Calculated properties

Zn-Cu-Ag compound ZnCuAg4 [#12] by HISS → theoretical band gap 0.00 eV
tantalum sulfide TaS2 [#166], +2.25% shear strain between [11-20] and [1-100] by LDA → theoretical band gap 0.00 eV
zinc-blende GaN [F-43m], at 8 GPa by HSE06 → theoretical band gap 3.34 eV [measured: GaN (zincblende, F-43m) at ambient pressure: band gap 3.23 eV (direct, modulated photoreflectance)]
InAl2N3 [P3m1] by r2SCAN → theoretical band gap 1.40 eV